Simulation summary

r2SCAN run on Y6IrO12 (R-3), neutral O monovacancy (next to 4 Y), simulation box of 38 atoms finished: total spin moment ms of the cell = 4 Bohr magnetons, maximum atom-resolved spin moment = 1.034 Bohr magnetons